Calculated properties

1. single Mo adatom on Ir-substituted W(110) (Ir in 1/4 of the top layer): r2SCAN+rVV10 (remark: the added element's arrangement is assumed) distance to the nearest W atom (at the easiest hop's saddle) 2.32 Å, height above the clean surface's outermost atom (at the easiest hop's saddle) 1.83 Å, Bader charge (at the easiest hop's saddle) 0.06 e, magnitude of its Hirshfeld spin moment (at the easiest hop's saddle) 0.00 μB